[r2SCAN+U] NaCrVCl₆ (P3̄1c, #163): electron mass (in the ab plane) = 18 m_e, electron mass (along c) = 16 m_e
[r2SCAN+rVV10] DySBr (Pmmn): electron mass (along a) = 0.43 m_e, electron mass (along c) = 0.84 m_e, electron mass (along b) = 1.8 m_e